{"formula": "gas-phase reaction SnMe(OH)3 → SnMe(OH)2 + OH", "xc": "a collision-limit estimate on CCSD(T)//PBE0-D3(BJ)", "remark": "not checked against measurements", "common logarithm of an upper bound on the high-pressure-limit rate constant in s⁻¹ at 200 °C": -24.7, "common logarithm of an upper bound on the high-pressure-limit rate constant in s⁻¹ at 300 °C": -17.2, "common logarithm of an upper bound on the high-pressure-limit rate constant in s⁻¹ at 400 °C": -11.9}
{"formula": "amorphous Si3N4 with 4.3 NH2 and 4.3 NH per nm²", "case": "reaction N-H* + HfCp2Cl2 → N-Hf(C5H5)2Cl* + HCl (HfCp2Cl2 = dichlorobis(cyclopentadienyl)hafnium) at a full inhibitor layer of acetylacetone (enol) (bound by Hacac + NH2* → C5H7O2* + NH3; 3.4 per nm²), less one molecule per cell,, 1.16 nm² cell", "xc": "HSE06-D3(BJ)//r²SCAN+rVV10", "remark": "not checked against measurements; its edge-sharing tetrahedra may be unusually reactive; one patch of a glass that a learned potential made; the slab has a lower form", "energy of the separated products relative to the separated reactants [eV]": 2.23}
{"formula": "SiO2 (amorphous, Si-CH3 coverage 4.1 nm⁻²)", "case": "etch step (*O)2Si(CH3)2 + HF(g) + H2O(g) → (*O)SiF(CH3)2 + *OH + H2O(g) (HF breaking the Si-O back bond, with H2O as the proton's relay), at the Si atom initially bonded to two O (1.64, 1.65 Å) and two C (1.84, 1.85 Å), 1.65 Å bond cleaved, 1.45 nm² surface cell", "xc": "r²SCAN+rVV10", "remark": "one patch of a glass that a learned potential made; one site of one small amorphous model", "Si-F distance at the transition state (a bond that the reaction forms) [Å]": 1.93, "O-H distance at the transition state (a bond that the reaction forms, shorter of two) [Å]": 1.03, "O-H distance at the transition state (a bond that the reaction forms, longer of two) [Å]": 1.21, "fluorine–hydrogen separation in the transition state for the bond that breaks [angstrom]": 1.48, "oxygen–hydrogen separation in the transition state for the bond that breaks [angstrom]": 1.21, "silicon–oxygen separation in the transition state for the bond that breaks [angstrom]": 1.79}
{"formula": "single Re atom on S-deficient freestanding monolayer 1H-WS2, one S atom removed from the top surface", "xc": "rev-vdW-DF2 on r²SCAN+rVV10 geometries", "remark": "the same calculation in r2SCAN+rVV10 missed its lab check", "energy at the most stable site relative to an adatom on the pristine sheet [eV]": -3.17, "ΔETS for passing through the sheet (ref. adatom on pristine sheet) [eV]": 1.05}
{"formula": "vacant O site in amorphous In–Ga–Zn oxide (In:Ga:Zn = 2:1:3)", "case": "EF = E_CBM, μ = ½E(O2)", "xc": "HSE06", "remark": "a learned potential made the glass; not checked against measurements", "standard deviation over samples of the formation energy at the most stable site, charge +2 [eV]": 0.38, "standard deviation over samples of the formation energy at the most stable site, charge 0 [eV]": 0.15}
{"formula": "[TiO(OH)4]²⁻ + C4H6O6 ⇌ [Ti(C4H3O6)(OH)3(H2O)]²⁻ + H2O in water", "case": "ligand, in any protonation state: L-tartrate", "xc": "LC-ωPBE-D3(BJ)/SMD//B3LYP-D4 with no outer waters", "remark": "not checked against measurements, and ωB97M-V/SMD's mean absolute error on binding constants is 8.1 log units", "log K at 25 °C": 24.0}
{"formula": "sphalerite-structure ZnO:Cd (25 at.% of cations)", "case": "zero pressure, one Zn36Cd12O48 SQS", "xc": "r²SCAN+rVV10", "average AIM (Bader) charge of Zn [e]": 1.28, "average AIM (Bader) charge of Cd [e]": 1.20, "average AIM (Bader) charge of O [e]": -1.26}
{"formula": "MoI3 adsorbed on Mo/N-terminated β-Mo2N(001)", "xc": "rev-vdW-DF2", "remark": "this method missed its lab check; some starts fell apart, so it may be short-lived", "adsorption energy E_ads (negative = bound) [eV]": -5.71, "E_form (ref. Mo(s), HI(g), H2(g)) [eV]": -4.83}
{"formula": "gas-phase ion-pair formation e⁻ + MgCl(NMe2) → Mg(NMe2)⁺ + Cl⁻ + e⁻", "xc": "r²SCAN-D4//ωB97X-D3(BJ)", "remark": "not checked against measurements; a ground state's spin is unsure", "minimum energy thermochemically required for the reaction at 0 K [eV]": 7.90}
{"formula": "gas-phase dissociation GaF3(py)⁺ (in loosely held pieces) → GaF3 + pyridine⁺", "case": "py: pyridine", "xc": "ωB97M-V//ωB97X-D3(BJ)", "remark": "not checked against measurements", "energy of dissociation at 0 K [eV]": 0.29}
{"formula": "BN", "sg": "F-43m", "case": "W on B's site, neutral, 1 unpaired electron", "xc": "HSE06 (partly with r²SCAN force constants) + T-matrix and Boltzmann transport", "remark": "the same calculation in r2SCAN missed its lab check; leaves out scattering by the defect's spin or reorientation; from a small supercell, whose images affect the defect strongly; the force constants are rough", "lattice thermal conductivity at room temperature for a defect concentration of 1 × 10¹⁷ cm⁻³ [W/(m K)]": 883, "lattice thermal conductivity at room temperature for a defect concentration of 1 × 10¹⁸ cm⁻³ [W/(m K)]": 839, "300 K lattice thermal conductivity at a defect density of 1E19 cm-3 [W/(m K)]": 659, "phonon thermal conductivity at room temperature and a defect density of 1 × 10²⁰ cm⁻³ [W/(m K)]": 273, "lattice part of the thermal conductivity at room temperature with 1 × 10²¹ defects per cm³ [W/(m K)]": 53.3}
{"formula": "Si(001)-(2×1) with all other surface sites capped by Br", "case": "reaction Si2H6(g) → SiH3* + SiH3* (dissociative adsorption) at the two atoms of one dimer (bare Si and bare Si), surface cell area 2.36 nm²", "xc": "transition-state theory on r²SCAN+rVV10", "remark": "this method missed its lab check on barriers", "log10 of the gas-surface reaction rate in s⁻¹ per free site at a reactant gas pressure of 1 Torr and 400 °C": -0.2, "log10 of the gas-surface reaction rate in s⁻¹ per free site at a reactant gas pressure of 1 Torr and 600 °C": 0.1, "log10 of the gas-surface reaction rate in s⁻¹ per free site at a reactant gas pressure of 1 Torr and 800 °C": 0.4, "log10 of the gas-surface reaction rate in s⁻¹ per free site at a reactant gas pressure of 1 Torr and 1000 °C": 0.6, "log10 k (s⁻¹) for barrier crossing from the adsorbed state, 400 °C": 6.9, "log10 k (s⁻¹) for barrier crossing from the adsorbed state, 600 °C": 8.1}
{"formula": "Mo(110), with half a layer of O in threefold hollows (2×1)", "case": "surface Mo atom (bonded to H, O and 10 Mo; 1.2 Å below the adsorbate-free surface's top heavy atom) beside reacted CF3COOH (split into C2F3O2 (on Mo) and H (on Mo)), coverage 0.89 per nm²", "xc": "r²SCAN+rVV10", "remark": "other products may be lower", "Mo–H bond length [angstrom]": 2.03, "Mo–O bond length [angstrom]": 2.03, "length of the shortest molybdenum–molybdenum bond [angstrom]": 2.61, "length of the longest molybdenum–molybdenum bond [angstrom]": 3.18}
{"formula": "S + Xe system (two neutral atoms in free space)", "case": "state: lowest found, energy reference: free atoms", "xc": "scalar-relativistic Hartree-Fock", "remark": "not checked against measurements", "interatomic potential at 1.2 Å [eV]": 81.89, "interatomic potential at 1.3 Å [eV]": 56.03, "interatomic potential at 1.4 Å [eV]": 37.93, "interatomic potential at 1.5 Å [eV]": 25.50, "interatomic potential at 1.6 Å [eV]": 17.12, "interatomic potential at 1.8 Å [eV]": 7.869}
{"formula": "reactant complex of the gas-phase abstraction WH2Cp2 + OH → WHCp2 + H2O", "case": "doublet state", "xc": "PW6B95-D3(BJ)//ωB97X-D3(BJ)", "remark": "not checked against measurements; strong spin-orbit coupling is left out", "298 K enthalpy referenced to the isolated reactants [kJ mol⁻¹]": -121.1}
{"formula": "Sb in place of one Ni atom in the top plane of the Ni-terminated δ-Ni2Si(100) surface", "case": "axes b < a < c", "xc": "RPBE on rescaled rev-vdW-DF2 geometries", "remark": "the same calculation in rev-vdW-DF2 missed its lab check on pure metals; the clean slab may be magnetic", "Sb-for-Ni substitutional energy with μ(Sb) = E(SbH3, gas) − (3/2)E(H2, gas) and μ(Ni) = E(FM bulk Ni) per atom [eV]": -1.36}